Calculated properties

Compound, Case, Theory, Remark, Isotropic 177Hf hyperfine parameter at the most spin-polarized atom in charge state +1 [MHz]
an O vacancy near the interface of monoclinic HfO2(001) on amorphous SiO2, "1.5 Å into the monoclinic HfO2 from interface 1, at a site bonded to 3 Hf", DFT-HSE06, one site in one model; this method missed its lab check, 206.6